First-principles data

GGA-PBEsol run on InGa5N6 [P3m1], neutral N vacancy defect (site 5 of 6), pure-element reservoirs, 36-atom supercell (remark: doubtful: it includes the strain energy of another functional's geometry) finished: formation enthalpy = 3.56 eV